Compound	Case	Method	Remark	Vertical level above valence band of 4H-SiC (charge +2 to +1) [eV]	Relaxation energy after the vertical transition (charge +2 to +1) [eV]	Vertical level above valence band of 4H-SiC (charge +1 to +2) [eV]	Relaxation energy after the vertical transition (charge +1 to +2) [eV]	Mass-weighted displacement ΔQ between the charge states (+2/+1) [amu^½ Å]
Si vacancy near the interface of SiO₂ on the (11̄00) face of 4H-SiC	site bonded to 3 C + 1 O, 4H-SiC region, 1.0 Å from interface 1	HSE06 hybrid DFT	one site in one model; the defect moves or rebonds away from this site; includes a wider rearrangement of the stack; this method missed its lab check; includes rebonding	1.75	0.85	0.17	0.72	11.6